At the r2SCAN+rVV10 level, InGaAl2P4 in I-42m shows a V/N of 21.5 Å3/atom.

According to r2SCAN-L, the (100) surface of CaPdCuGa2 in I-4m2 (8.5 Å film) (remark: doubtful) has an electronic DOS in a window of about ±0.2 eV centered on the Fermi energy of 0.459 states/eV per atom.

At the MACE-MPA-0 (machine-learned potential) level, GaPdSc in No. 187 shows an E_form of -0.81 eV/atom.

At the DFT-r2SCAN level, Sb_As^× (site 3 of 3) in Ga2In4As3Sb3 in No. 6 (24-atom cell, from the pure elements) shows a ΔE_f of 0.26 eV.